DFT results

Q: What does r2SCAN+rVV10 give for Si-doped polar orthorhombic ZrO2 (Pca2₁) with Si on 6.25% of cation sites ((111) film at -2% biaxial strain, one quasi-random Zr30Si2O64 cell, uniform polarization reversal with oxygen crossing the cation planes, through Pbcm) (remark: the polar phase is strongly distorted)?
A: The transition-state cell volume normalized per cation site is 32.69 Å^3 and the computed E_g (at the transition state) is 4.31 eV.

Task: estimate the RPBE//r2SCAN+rVV10 result for the reaction N-AlEt2* + H → N-AlEt(CH2CH2)* + H2 (hydrogen abstraction by a radical; following N-H* + AlEt3 → N-AlEt2* + C2H6; the grafted Al is bonded to one N and one NH2 of the surface) on AlN(10-10), with one NH2 on each top Al and one H on each top N (0.93 nm² cell) (remark: not checked against measurements; no other adsorption site was searched).
Answer: pre-reaction adsorption energy (negative = energetically favorable) 0.07 eV

Q: What does ωB97X-D3(BJ) give for the gas-phase abstraction Pt(acac)2 + OH → Pt(CH3C(O)CHC(CH2)O)(acac) + H2O (acac: acetylacetonate)?
A: The Δ_rS(298 K, 1 bar) is 13.5 J/(mol K) and the zero-point energy correction to the reaction enthalpy is -1.5 kJ/mol.

Task: estimate the ωB97M-V//ωB97X-D3(BJ) result for the gas-phase reaction between WOCl4 and H2 yielding the addition product WH(OH)Cl4 (remark: not checked against measurements).
Answer: ΔH_rxn at 298 K 80.9 kJ/mol, Gibbs free energy of the products relative to the reactants at 100 °C and 1 bar 121.8 kJ/mol, Gibbs free energy of the products relative to the reactants at 200 °C and 1 bar 133.4 kJ/mol, Gibbs free energy of the products relative to the reactants at 300 °C and 1 bar 145.2 kJ/mol and Gibbs free energy of the products relative to the reactants at 400 °C and 1 bar 157.1 kJ/mol

Q: What does LDA give for Ge-doped monoclinic ZrO2 (P21/c) with 6.25% of cation sites substituted (clamped to the polar phase's (001) plane at +3% biaxial strain, in its own lowest orientation, one quasi-random Zr30Ge2O64 cell) (remark: not checked against measurements)?
A: The pseudocubic short-axis length is 5.033 angstrom, the length of the middle pseudocubic axis is 5.148 angstrom and the long-axis lattice parameter of the pseudocubic cell is 5.385 angstrom.

Task: estimate the HSE06 on r2SCAN geometries result for one excess Pb atom in methyl-terminated silicate glass (SiCOH) having 2 methyl groups per 3 Si atoms (charge +1, Fermi level at mid-gap, mean over cells' lowest sites) (remark: not checked against measurements; the glass is a bond-switching model).
Answer: solution energy relative to a free Pb atom -0.80 eV

Q: What does scalar-relativistic CCSD(T) give for a two-atom system of uncharged Ba and Bi in free space (lowest electronic state found, relative to the separate atoms) (remark: not checked against measurements)?
A: The E_int at R = 1 Å is 408.4 eV and the E_int at R = 1.1 Å is 269.7 eV.

Task: estimate the r2SCAN+rVV10 result for V_O near the a-HfO2/1L-WS2 interface (1.1 Å into the amorphous HfO2 from interface 1, total charge +2, reaction: H in the O vacancy + H on a nearby anion → the vacancy + H2) (remark: one path at one site in one model; may include a change elsewhere in the stack; the reactants have a lower arrangement; not checked against measurements).
Answer: forward reaction barrier 1.06 eV and reaction energy (negative = exothermic) -0.07 eV